Simulation summary

DD-PBE0 on HSE06 geometries run on zinc blende SiC, Cᵢ, 3C polytype, charge +1, spin 1/2, about D2 symmetry, nucleus: Si with 4 C at 1.87 to 1.89 Å, 7.35 Å from the atom with the most spin, mean of 4 alike (remark: the isotropic part lacks core polarization) finished: isotropic hyperfine interaction with the ²⁹Si nucleus = -7.30 MHz, A_dip(²⁹Si) (A∥ = A_iso + 2A_dip) = -0.18 MHz
harmonic transition-state theory on RPBE//rev-vdW-DF2 run on the reaction CH2* → CH* + H* on Ir(111) (remark: the saddle is mainly another motion than the bond's breaking) finished: base-10 logarithm of the forward reaction rate constant in s⁻¹ at 200 °C = 11.9, base-10 logarithm of the forward reaction rate constant in s⁻¹ at 300 °C = 12.0, base-10 logarithm of the forward reaction rate constant in s⁻¹ at 400 °C = 12.1, log10(k_rev/s⁻¹) at 300 °C, per site at unit coverages = 5.5
r2SCAN+rVV10 run on hydrogen-terminated silicon (111) with one Si-H bond per top-layer atom, etch step (*Si)GeH2Cl → *SiH + GeHCl(g) (GeHCl leaving), cell area 1.15 nm² (remark: this method missed its lab check on desorption) finished: reaction energy for infinitely separated products = 1.68 eV
r2SCAN+rVV10 run on clean ruthenium (0001) surface, reaction HfCp(NMe2)3 → Hf(C5H5)(NMe2)2* + NMe2* (HfCp(NMe2)3 = (cyclopentadienyl)tris(dimethylamido)hafnium) at a full inhibitor layer of acetylacetone (enol) (bound by Hacac → C5H7O2* + ½ H2; 2.5 per nm²), surface cell area 1.57 nm² (remark: an unconfirmed saddle; the inhibitors move aside, over an unknown barrier) finished: partial charge of the reacting Ru atom at the transition state from Bader analysis = 0.19 e, partial charge of the reacting Hf atom at the transition state from Bader analysis = 2.40 e, partial charge of the reacting N atom at the transition state from Bader analysis = -1.08 e
r2SCAN run on polar orthorhombic (Pca21) HfO2 with Sr on 3.12% of the cation sites and compensating vacancies on 1.56% of the O sites, (111) film at -2% biaxial strain, one quasi-random Hf31SrO63 cell, uniform polarization reversal through the tetragonal structure (remark: not checked against measurements; the tetragonal structure is distorted) finished: energy barrier for polarization reversal = 56.9 meV per formula unit, E_reversed − E_initial (dopants fixed in place) = 39.8 meV per formula unit, ½ΔP on switching, c-axis component = 51.2 μC/cm2
harmonic free energies on r2SCAN+rVV10//rev-vdW-DF2 run on CsCl-type RuSi(110) slab with Ru/Si termination and a PF₃ adsorbate layer, supercell area of 0.97 nm² (remark: not checked against measurements; rough, and ignores reactions) finished: θ_eq(200 °C, 10 Pa PF₃) = 4.1 per nm², θ_eq(300 °C, 10 Pa PF₃) = 4.1 per nm², θ_eq(400 °C, 10 Pa PF₃) = 3.1 per nm²
scalar-relativistic r2SCAN run on pair of neutral Na and Ru atoms in vacuum, zero of energy at infinitely separated atoms, lowest electronic state obtained (remark: not checked against measurements) finished: V(r = 0.5 Å) = 955.1 eV, V(r = 0.6 Å) = 526.1 eV, V(r = 0.7 Å) = 312.1 eV, V(r = 0.8 Å) = 195.7 eV, V(r = 0.9 Å) = 126.9 eV, V(r = 1 Å) = 82.64 eV
r2SCAN+rVV10 run on distorted, bare (100) slab of cubic TaN, O atom (bonded to H and O; donating an H bond to N) of intact adsorbed H2O2, adsorbate coverage of 0.65 per nm² (remark: the thin slab distorts; the surface is metastable, as it has a lower form; at best metastable, as a reacted form is lower) finished: bond distance R(O–H) = 1.01 Å, O–O bond length = 1.46 Å, d(H···N) of the donated H-bond = 1.76 Å, Δz above the uppermost heavy atom of the adsorbate-free surface = 2.5 Å
HSE06 run on theta-Al₂O₃ (space group C2/m, no. 12), Si_{Al}-v_{Al} pair, energetically preferred configuration in each charge state (remark: not checked against measurements) finished: algebraically smallest eigenvalue of P_ij, the elastic dipole tensor, in the -2 charge state with E_F at the valence-band edge (positive if the crystal expands) = -19.2 eV, intermediate principal component of the defect elastic dipole in charge state -2, Fermi energy at the valence-band maximum, positive for a defect that expands the host = 0.8 eV, largest eigenvalue of the defect force-dipole tensor at charge -2, with the Fermi level at the valence band edge (positive when the defect expands the lattice) = 6.6 eV
ωB97M-V/C-PCM//B3LYP-D4 run on the aqueous cleavage of the Si-N bond of Si(OH)3-N(SiH3)2 (a cluster model of silicon nitride) by water (helped by ethylenediamine), 3 further explicit waters, etchant at 1 mol/L, associative path (remark: this method missed its lab check) finished: free energy of the pre-reaction complex with respect to the isolated reactants at 25 °C = 7.6 kJ/mol, ΔG at 25 °C from the separated reactants to the first transition state (Si–O bond formation with hydrogen transfer) = 53.4 kJ/mol, ΔG(INT1, adduct) at 25 °C relative to separated reactants = 30.8 kJ/mol, Gibbs free energy change from the isolated reactants to the second transition state (hydrogen transfer) at 25 °C = 60.4 kJ/mol, Gibbs free energy change from the separated reactants to the second intermediate, an adduct, at 25 °C = 48.0 kJ/mol, Gibbs energy ΔG of the post-reactive complex relative to the reactants at infinite separation (25 °C) = -19.8 kJ/mol
RPBE ΔSCF on r2SCAN+rVV10 geometries run on adsorbate-free W(110), surface W atom (bonded to 10 W, and to S of the adsorbate; 0.1 Å above the adsorbate-free surface's top heavy atom; one of 2 alike) beside intact adsorbed HexSH, adsorbate coverage of 0.88 per nm² (remark: its lab check passed, but had no case like this; at best metastable, as a reacted form is lower) finished: BE(W 4f7/2) relative to the Fermi edge with single-line experimental calibration = 31.20 eV, W 4f7/2 CLS relative to the substrate component = -0.19 eV
rev-vdW-DF2 run on surface reaction AlBr(ads) + H(ads) → Al(ads) + HBr(ads) on Mo(321) (remark: this method missed its lab check; only an estimate, as no saddle converged) finished: activation barrier from reactants adsorbed at infinite separation = 2.33 eV
PBEsol on HSE06 geometries run on alpha-quartz GeO₂ (space group P3₁21, no. 152), B_{Ge}, charge +1, spin 1, about C1 symmetry, nucleus: O with 1 B at 1.56 Å and 1 Ge at 1.90 Å, with the most spin (remark: a lower, rearranged state exists; the sign means little, as η is near 1) finished: oxygen-17 quadrupole coupling constant (QCC) = -5.13 MHz
r2SCAN+rVV10 run on Ruddlesden-Popper Ca2TiO4, stress-free, space group Pbca, the ideal Ruddlesden-Popper cell's axes a ≤ b (remark: not checked against measurements) finished: average inter-octahedral bond angle at the shared anions = 157.8 deg, maximum deviation from 90° of the angles between lattice vectors = 0.3 deg
transition-state theory on rev-vdW-DF2//r2SCAN+rVV10 run on bare Cu(111), reaction C5H7O2* + H2O → Hacac + OH* at a full inhibitor layer of acetylacetone (enol) (bound by Hacac → C5H7O2* + ½ H2; 2.7 per nm²), 1.48 nm² cell, gas at 10 Pa (remark: r2SCAN+rVV10 missed its lab check on layers' densities and losses; an upper limit; from a constrained structure, not a true saddle; includes a rearrangement of the surface; with estimated vibrations) finished: log10 of the net rate per site in s⁻¹ at 150 °C, ignoring competing reactions = 1.1, log10 of the net rate per site in s⁻¹ at 250 °C, ignoring competing reactions = 1.9, log10 of the net rate per site in s⁻¹ at 350 °C, ignoring competing reactions = 2.4, log10 of the net rate per site in s⁻¹ at 450 °C, ignoring competing reactions = 2.7
RPBE run on regular In-O bond near the a-Al₂O₃/a-In₃GaZn₂O₈ interface, 1.7 Å into the amorphous In3GaZn2O8 from interface 1, total charge 0, reaction: among the atoms of In-O + HF, a step that breaks In-O, Zn-O, O-Al and O-H and forms Ga-F, In-O, In-O and O-H (remark: one path at one site in one model; not checked against measurements) finished: energy of the initial state with respect to the neutral site plus free HF = 0.55 eV, energy change from the isolated neutral site and gaseous HF to the final state = -0.12 eV